4H-carborundum, Ag substituting for C (Ag$_\text{C}$), 4H phase, defect on the C h site, charge state +3, without free-carrier scattering, orientationally averaged by r²SCAN + T-matrix and Boltzmann transport (remark: this method missed its lab check on dopants that give free carriers; the defect's scattering is probably a little low; rough, as it's largely extrapolated to long waves) => lattice thermal conductivity κ$_{L}$ (300 K, 1e21 defects/cm³) 34.7 W/m-K
diamond (carbon), N substitutional (N$_\text{C}$), uncharged, spin moment 1 μ$_{B}$ per defect, 1e20 defects per cm³ by PBEsol (partly with r²SCAN force constants) + T-matrix and Boltzmann transport (remark: the same calculation in r2SCAN missed its lab check; leaves out scattering by the defect's spin or reorientation; from a small supercell, whose images affect the defect strongly) => phonon thermal conductivity at 300 K with the defect's mass mismatch but unchanged force constants 2220 W/m-K, κ$_{lat}$ at 300 K with the defect modeled as a pure force-constant perturbation 1180 W/m-K
AlN (aluminium nitride), H substituting for N (H$_\text{N}$), charge state +2, free-carrier scattering neglected, defect concentration 1 × 10²⁰ cm⁻³, directionally averaged by PBEsol (partly with r²SCAN force constants) + T-matrix and Boltzmann transport (remark: the same calculation in r2SCAN missed its lab check on dopants that give free carriers; the defect's scattering is probably a little low) => κ$_{lat}$ at 300 K with the defect modeled as a pure force-constant perturbation 149 W/m-K